Within B3PW91, Sr6SbP5 (space group P31m) is found to have a theoretical band gap of 1.5 eV.
Within PBEsol+DMFT, CoSn4 (space group P4/nbm) is found to have a largest lasting magnetic moment of any d shell in the paramagnetic regime of 0.124 μB, an instantaneous d-shell moment (maximum over sites) of 1.361 μB and a mass enhancement factor of 1.187.
ZrAg3S4 (space group P-43m) was studied in PET-OMat-S (machine-learned potential), where its bulk modulus K equals 20 GPa.
Within PET-OMat-S (machine-learned potential), Mn1 Rh3 Sc2 (space group P-3m1, no. 164) is found to have a formation energy per atom of -0.8 eV atom⁻¹.
Ag1 Cu1 In1 (space group P-6m2, no. 187) was studied in r2SCAN, where its unit-cell edge length a equals 4.609 Å, its lattice parameter c equals 11.15 Å, its density equals 9.267 g cm⁻³ and its mean nearest-neighbour distance equals 2.669 Å.
Rh1 Ti3 (space group Cmcm, no. 63) was studied in HSE06, where its formation energy per atom equals -0.5 eV atom⁻¹.
Within WC, Cd2 S2 Sn1 Te1 (space group P-3m1, no. 164) is found to have a mean density of states in a window of roughly ±0.2 eV centred on E_F of 0.156 states/eV per atom.
Within PBEsol, AgFeIr2 (space group Fm-3m) is found to have a formation energy per atom of 0.5 eV atom⁻¹.
Within optB86b-vdW, Co3 Si1 (space group Pm-3m, no. 221) (FM ordering) is found to have a mean density of states in a window of roughly ±0.4 eV centred on E_F of 1.523 states/eV per atom, a spin polarization near E_F of -22.96 % and a largest local magnetic moment (spin contribution) of 0.329 μB.
Fe1 Zn13 (space group C2/m, no. 12) ((001) in-plane biaxial strain of +2.4%) was studied in HSE06, where its mean density of states in a window of roughly ±0.4 eV centred on E_F equals 0.214 states/eV per atom.
Ag1 V3 (space group Pm-3m, no. 221) was studied in WC, where its theoretical band gap equals 0.0 eV.
Se2 Zr3 (space group I4/mmm, no. 139) (4.5 GPa) was studied in LDA, where its mean density of states in a window of roughly ±0.2 eV centred on E_F equals 0.504 states/eV per atom.
Co2 Nb1 Ni1 Si5 (space group P3m1, no. 156) (+1.5% [1-100] uniaxial strain, lateral dimensions fixed) was studied in MS1, where its mean density of states in a window of roughly ±0.2 eV centred on E_F equals 0.222 states/eV per atom.
A two-dimensional crystal of Bi2 Ge2 Se5 (under an in-plane biaxial strain of +1%) was studied in sX-LDA (remark: doubtful: the cell may not be fully relaxed), where its electron affinity (EA) equals 5.3 eV.
Within HSE06+D3(BJ), CClN (space group I4mm) is found to have a theoretical E_g^dir of 7.061 eV.
Zr3VS2Se6 (space group P3m1) was studied in HSE06, where its magnetization M equals 0.1 μ_B/atom.